{"formula": "a single Bi adatom on monolayer 1T-PtSe2", "xc": "r²SCAN+rVV10", "minimum adatom–Se distance at the TS of the lowest-barrier hop [Å]": 3.06, "Δz from the clean surface's topmost atom, at the saddle point of the hop with the lowest activation energy [Å]": 2.60, "net Bader charge at the saddle point of the lowest-energy hopping path [e]": 0.23, "adatom local spin magnetic moment, magnitude, by Hirshfeld analysis at the saddle of the minimum-barrier hop [Bohr magnetons]": 2.18}